DFT results

When Al₃PAs₂ (P3m1) (under biaxial strain of +1.5% in the (112̄0) plane) is calculated with GFN1-xTB (tight binding), the E_strain is 3.844 meV/atom and the mean in-plane stress σ∥ (positive = tensile) is 1.880 GPa. We ran PET-MAD-S 1.6 (machine-learned potential) on GeSi₅N₈ (Pm) (under uniaxial strain of -2.25% in the [001] direction) and found that its E_strain is 4.906 meV/atom and its uniaxial normal stress (compression negative) is -6.479 GPa. When KBBF (KBe₂BO₃F₂) (under biaxial strain of -2.25% in the (0001) plane) is calculated with GGA-PBE, the E_strain is 10.71 meV/atom and the mean in-plane stress σ∥ (positive = tensile) is -6.024 GPa. When orthorhombic sodium hydroxide (under +5.4% shear between [100] and [010]) is calculated with GGA-PBE, the E_strain is 0.758 meV/atom and the shearing stress is 0.410 GPa.